Compound & Space group & Theory & Bulk modulus B [GPa] & experiment \\
\hline
BN & No. 194 & r²SCAN+rVV10 & 30 & bulk modulus 36.5 GPa (hexagonal) \\